Simulation summary

With rev-vdW-DF2, we obtain for the reaction Rh(MeCp)(chd)* → Rh(chd)* + (MeCp)* on Rh(211) precovered with 7.9 O per nm² (1.78 nm² cell, chd: 1,3-cyclohexadiene) (remark: the layer rearranges into a higher form than its reference, and a lower one may exist) a Rh-C bond length in the transition state (breaking bond) of 2.54 angstrom, an imaginary frequency of the transition state (magnitude, rigid slab) of 80 cm⁻¹, a q_Bader(ads) at the TS of 0.33 e and a ZPVE correction to the forward barrier height of -0.03 eV.